Computed values

BaIr$_2$In$_8$ (C2/m) | DFT (r2SCAN) | absorption of a small sphere in water (400 to 700 nm): 14 μm²/μm³ | absorption of a small sphere in water (700 to 1350 nm): 4.4 μm²/μm³